Simulation summary

Formula	Case	Theory	Remark	¹⁷O quadrupole coupling C_Q (eQV_zz/h) [MHz]
amorphous InGaZnO4 with a low mass density of 4.75 g cm⁻³	O atom (bonded to 2 In and 1 Zn; 3.91 Å from the defect) at an O vacancy (charge +2; the missing O was bonded to 2 In and 1 Ga; nearest metals In at 2.1 Å, In at 2.3 Å, Ga at 2.7 Å, Ga at 3.3 Å and Ga at 3.9 Å)	HSE06 on r²SCAN geometries	such values missed their lab check; a learned potential made the glass	4.11